Simulation summary

* ordered Hf0.5Zr0.5Ga (C2), neutral interstitial O, 32 atoms per supercell: hybrid DFT (HSE06) DOS within ~0.4 eV of E_F 0.361 states/eV per atom
* C15 UIr2: DFT (PBEsol) DOS within ~0.4 eV of E_F 1.764 states/eV per atom, spin polarisation of the electronic states near the Fermi level 33.76 %, maximum local spin moment 1.087 μ_B
* NbZn2Ga (P4/mmm), Ge substituting for Ga, 1 in 8: r²SCAN+SOC DOS within ~0.4 eV of E_F 0.215 states/eV per atom
* Mg2RuGa3 (R-3m): SCAN+rVV10 DOS within ~0.4 eV of E_F 0.363 states/eV per atom
* Nb2WSi3C6 (P3m1): DFT (PBEsol) DOS within ~0.4 eV of E_F 0.287 states/eV per atom
* TaZn3 (P63/mmc): DFT (r2SCAN) DOS within ~0.4 eV of E_F 0.312 states/eV per atom
* ScGe2 (C2/c), Zr at the Sc position, 1/10 substitution: r²SCAN+SOC DOS within ~0.4 eV of E_F 0.360 states/eV per atom
* Nb2Ni3Si (R-3m), neutral Nb vacancy, 24 atoms per supercell: MS-B86bl DOS within ~0.4 eV of E_F 0.979 states/eV per atom
* Sc2FePt (Fm-3m), Ni substituting for Fe, 1 in 8: DFT (PBEsol) DOS within ~0.4 eV of E_F 0.562 states/eV per atom, spin polarisation of the electronic states near the Fermi level 7.48 %
* Sr3V2O5H2 (Immm), N at the O position (site 1 of 3), x_N = 10%: DFT (PBEsol) (remark: not the ground state) DOS within ~0.4 eV of E_F 0.349 states/eV per atom, spin polarisation of the electronic states near the Fermi level 29.97 %, total spin moment m_s of the cell 5.618 μ_B, maximum local spin moment 1.121 μ_B
* L12 NbRu3 (Pm-3m), W at the Nb position, 1/8 substitution: DFT (PBEsol) DOS within ~0.4 eV of E_F 1.054 states/eV per atom
* Cu8In3Sn (P3m1): DFT (PBEsol) DOS within ~0.4 eV of E_F 0.270 states/eV per atom
* BaTiPt (P4/nmm), Au substituting for Pt, 1 in 8: hybrid DFT (HSE06) DOS within ~0.4 eV of E_F 0.887 states/eV per atom
* Ba5In2Sn (Fmmm), neutral Sn on the In site (site 1 of 2), 32 atoms per supercell: hybrid DFT (HSE06) DOS within ~0.4 eV of E_F 0.769 states/eV per atom
* WB (C2/c), Pt at the W position, 1/14 substitution: hybrid DFT (HSE06) DOS within ~0.4 eV of E_F 0.294 states/eV per atom
* ordered Hf0.5Ti0.5In0.5Al0.5 (P4mm), neutral In vacancy, 32 atoms per supercell: hybrid DFT (HSE06) DOS within ~0.4 eV of E_F 0.566 states/eV per atom
* RuCo2Ni2Al5 (Amm2): DFT (r2SCAN) DOS within ~0.4 eV of E_F 0.347 states/eV per atom, spin polarisation of the electronic states near the Fermi level 16.70 %, maximum local spin moment 0.880 μ_B
* V5W11 (P4/mmm), neutral vanadium vacancy (site 1 of 3), 32 atoms per supercell: hybrid DFT (HSE06) DOS within ~0.4 eV of E_F 0.476 states/eV per atom
* KAg2 (P63/mmc), Rb substituting for K, 1 in 12: DFT (PBEsol) DOS within ~0.4 eV of E_F 0.298 states/eV per atom
* FeNi6Ge (P4/mmm), neutral Ni vacancy (next to 2 Fe, 2 Ge and 8 Ni), 32-atom cell: DFT (PBEsol) DOS within ~0.4 eV of E_F 0.825 states/eV per atom, spin polarisation of the electronic states near the Fermi level -30.13 %, total spin moment m_s of the cell 20.71 μ_B, maximum local spin moment 2.937 μ_B
* Ba9In4N (P-1), neutral Ba vacancy (3-fold site), 28 atoms per supercell: DFT (r2SCAN) DOS within ~0.4 eV of E_F 1.005 states/eV per atom
* Ti3CAsN (P-3m1), neutral C vacancy, 48-atom cell: r²SCAN+SOC DOS within ~0.4 eV of E_F 0.412 states/eV per atom
* Nb2WSe2Te4 (P3m1), neutral W-on-Te antisite (site 3 of 4), 36-atom cell: rVV10 DOS within ~0.4 eV of E_F 0.525 states/eV per atom
* Sc2Zr3C4 (C2/m), Ta substituting for Zr (6-fold site), 1 in 9: AM05 DOS within ~0.4 eV of E_F 0.375 states/eV per atom
* HfTiNi2Cu2In2 (P-4m2), Sn substituting for In (site 1 of 2), 1 in 8: r²SCAN+SOC DOS within ~0.4 eV of E_F 0.409 states/eV per atom
* TaNiSi (P-62m), neutral Ni vacancy, 27 atoms per supercell: r²SCAN+rVV10 DOS within ~0.4 eV of E_F 0.571 states/eV per atom
* SrMg3Ag2 (P6/mmm): hybrid DFT (HSE06) DOS within ~0.4 eV of E_F 0.442 states/eV per atom
* WMo3S2Te6 (Pm), Bi substituting for Mo (site 3 of 3), 1 in 6: optB88-vdW DOS within ~0.4 eV of E_F 0.378 states/eV per atom
* Cr23C6 (Fm-3m): hybrid DFT (HSE06) DOS within ~0.4 eV of E_F 0.498 states/eV per atom
* BaCo2Ga9 (P6/mmm), neutral Ga vacancy (2-fold site), 24 atoms per supercell: r²SCAN+SOC DOS within ~0.4 eV of E_F 0.406 states/eV per atom
* FePt3 (P63/mmc), neutral interstitial H, 24 atoms per supercell: DFT (r2SCAN) DOS within ~0.4 eV of E_F 0.714 states/eV per atom, spin polarisation of the electronic states near the Fermi level -28.89 %, total spin moment m_s of the cell 29.62 μ_B, maximum local spin moment 3.579 μ_B
* Zr2RhPt3Si4 (P-4m2): r²SCAN+SOC DOS within ~0.4 eV of E_F 0.237 states/eV per atom